When AgCuAl2S4 (I-4) is calculated with PET-MAD-S 1.6 (machine-learned potential), the formation energy is -0.95 eV/atom.
Measurements on Al2S3 (P61) find a formation enthalpy of -724 kJ/mol (single crystal, 298 K). We ran PET-OMAD-S+D3(BJ) (machine-learned potential) on Al2S3 (Cc) and found that its formation energy is -1.13 eV/atom.
When Ge2Sb2Se2Te3 (Cm, monoclinic) is calculated with DFT (LDA) (remark: doubtful: it includes the strain energy of another functional's geometry), the formation energy is -0.08 eV/atom.
We ran DFT (r2SCAN) on Al8P3As5 (Cm) (Cm order with 54% unlike pairs) (remark: doubtful: it includes the strain energy of another functional's geometry) and found that its formation energy is -0.67 eV/atom.
When B4N3P (P-6m2, hexagonal) is calculated with r2SCAN+D3(BJ), the formation energy is -0.30 eV/atom.
When In3GaAlP5 (R3m) is calculated with DFT (LDA), the formation energy is -0.30 eV/atom.
We ran DFT-PBE on SnGeN2 (Ima2, orthorhombic) (remark: doubtful: it includes the strain energy of another functional's geometry) and found that its formation energy is 0.13 eV/atom.
We ran DFT (r2SCAN) on SrCaCd4Bi4 (P2/m, monoclinic) (remark: doubtful: it includes the strain energy of another functional's geometry) and found that its formation energy is -0.46 eV/atom.
When Al3SbAs2 (I-4m2) is calculated with r2SCAN+D3(BJ) (remark: doubtful: it includes the strain energy of another functional's geometry), the formation energy is -0.45 eV/atom.
When Al4P3Sb (R3m, rhombohedral) is calculated with DFT-PBEsol, the formation energy is -0.40 eV/atom.
We ran DFT (r2SCAN) on ZrVN (Pmn21, orthorhombic) (remark: doubtful: it includes the strain energy of another functional's geometry) and found that its formation energy is -1.11 eV/atom.
We ran SCAN on Nb2S5 (Pbam) (remark: doubtful: it includes the strain energy of another functional's geometry) and found that its formation energy is -0.77 eV/atom.